Calculated properties

When a regular C-O bond near the SiO2/4H-SiC(1-100) interface (0.4 Å into the amorphous SiO2 from interface 1, total charge 0, reaction: C-O + H2O → C-OH + H-O) is calculated with HISS (remark: one path at one site in one model; may include a change elsewhere in the stack; the products have a lower arrangement; not checked against measurements), the energy change from the isolated neutral site and gaseous H2O to the final state is 1.17 eV.